Computed values

Within r²SCAN, the interstitial C-C pair in Co in #225 (108-site cell, d(C–C) = 3.72 Å, 1 host neighbor in common, CN(C–Co) = 6 for each) is found to have a C magnetic moment of 0.11 Bohr magnetons.